Computed values

With RPBE//rev-vdW-DF2, we obtain for the decomposition of adsorbed acetylacetonate to CH$_{3}$C(O)CHC(CH$_{2}$)O* and H* over Ir(100) (acac: acetylacetonate) (remark: not checked against measurements) a ΔE$_{r}$ (each adsorbed species calculated separately) of -0.16 eV. With r2SCAN+rVV10//rev-vdW-DF2, we obtain for the reaction Ru(chd)(CO)3* + O* → Ru(CO)3* + cyclo[CH(O)CH2CH2CHCHCH]* on Ru(10-11) (chd: 1,3-cyclohexadiene) (remark: this method puts whole depositions too far uphill; a ligand is bound by another atom than usual) a ΔE$_{r}$ (each adsorbed species calculated separately) of 0.67 eV. With optB88-vdW//rev-vdW-DF2, we obtain for the bond scission of adsorbed SiCl$_{2}$ that gives SiCl* and Cl* on rhodium (100) (remark: not checked against measurements) a ΔE$_{r}$ (each adsorbed species calculated separately) of -1.25 eV. Calculations on cleavage of AlClF$_{2}$* into AlF$_{2}$* + Cl* on a D0₂₃ ZrAl$_{3}$(110) slab terminated by Al with rev-vdW-DF2 (remark: this method puts whole depositions too far uphill) yield a ΔE$_{r}$ (each adsorbed species calculated separately) of 0.16 eV.